First-principles data

With PBEsol+DMFT, we obtain for a potassium manganese chloride(100) slab (P4/mbm) (6.9 Å thick film) (remark: not the ground state) a largest lasting moment of a d shell in the paramagnet of 4.865 μB and a largest instantaneous moment of a d shell of 4.878 μB.
Calculations on In2BaTe4 (Cccm) with GW (G0W0@r2SCAN) yield a computed widest gap near the Fermi level of 1.923 eV and a computed gap between filled and empty levels of 1.923 eV.
With HSE, we obtain for a (100) surface slab of Ni4Co4Mn (thickness: approx. 11 Å, indexing: ordered cell) (remark: doubtful) a work function of 3.96 eV.
With r²SCAN, we obtain for a Pb5SSe3Te(100) slab (I4mm) (8.7 Å thick film) a computed smallest direct gap of 1.332 eV.
With r2SCAN+rVV10, we obtain for a neutral H interstitial in r-BN (R3m) (50-atom cell) a largest shift of a host atom of 0.420 Å.
Calculations on a NiCs2Br5(100) slab (I4mm) (18.8 Å thick film) with HSE yield a largest spin moment on one atom of 1.158 μB.
With GGA-PBEsol, we obtain for neutral V_Mn in CoMnP6 (C2/m) (supercell size: 32 atoms, reference: pure elements) a defect formation energy of 3.35 eV.
With mBEEF, we obtain for Au_Mo in Al5Mo (P6_322) (1/8 substitution) a density of states within about 0.4 eV of the Fermi level of 0.226 states/eV per atom.
With HSE, we obtain for a neutral Li interstitial in KInP (C2/m) (36-atom cell, from the pure elements) (remark: doubtful: it includes the strain energy of another functional's geometry) a defect formation energy of 1.04 eV.
Calculations on a 2D sheet of MoZrS2Te2 (Cm) (2-layer stack) with rVV10 yield a density of states within about 0.2 eV of the Fermi level of 0.816 states/eV per atom.
Calculations on Au2HgO4 (I41/a) with MACE-MPA-0 (machine-learned potential) yield an elastic constant C44 of 36.35 GPa, a highest zone-centre vibration of the computed cell of 573.0 cm⁻¹, a Poisson's ratio (Hill average) of 0.341, a longitudinal speed of sound in a polycrystal of 3.367 km/s, a transverse speed of sound in a polycrystal of 1.655 km/s and an elastic Debye temperature of 229.4 K.
Calculations on Sr3CaAu2O4Cl2 (Pm) with r²SCAN yield a volume of 21.3 Å³ per atom.
Calculations on InAuYb (P-62m) with EV93 (remark: doubtful) yield a density of states within about 0.2 eV of the Fermi level of 0.551 states/eV per atom.
With DFT-LDA, we obtain for a Ge2Si3(110) slab (C2/c) (slab thickness 9.4 Å, H-passivated) an electron affinity of 3.60 eV.
With GGA-PBEsol, we obtain for neutral V_Se (4-fold site) in CrMn4Se8 (R-3m) (calculated in a cell of 26 atoms) a mean outward shift of the defect site's first shell of neighbours of 0.204 Å and a largest shift of a host atom of 0.401 Å.
With DFT-LDA, we obtain for a Pd2Te3(11-20) slab (R-3) (10.6 Å thick film) a work function of 5.13 eV.
With DFT-LDA, we obtain for the (110) surface of TiNb2Mo (F-43m) (9.1 Å film) a work function of 4.28 eV.
Calculations on Hg_Zn (site 1 of 2) in Zn4Au5Hf (P4/mmm) (1/16 substitution) with BEEF-vdW yield a density of states within about 0.4 eV of the Fermi level of 0.394 states/eV per atom.
Calculations on Si_Sb (site 2 of 2) in La4Sb3Bi (I4/mmm) (1/12 substitution) with vdW-DF3-opt1 yield a density of states within about 0.4 eV of the Fermi level of 0.381 states/eV per atom.
Calculations on a Zn2HgMgS4(11-20) slab (R3m) (5.9 Å thick film) with DFT-LDA yield an electron affinity of 3.81 eV.
With r²SCAN, we obtain for a tricopper silicide(0001) slab (P6_3/mmc) (10.2 Å thick film) a density of states within about 0.2 eV of the Fermi level of 0.362 states/eV per atom.
Calculations on a Ni3La2Si2(001) slab (C2/m) (17.8 Å thick film) with HSE12 yield a density of states within about 0.2 eV of the Fermi level of 0.460 states/eV per atom.
Calculations on the (001) surface of RuNiSi (Pnma) (10.4 Å film) with r2SCAN+rVV10 yield a work function of 4.81 eV.
Calculations on PtTeCl2 (P21/m) with rVV10 yield a computed widest gap near the Fermi level of 1.193 eV and a computed gap between filled and empty levels of 1.193 eV.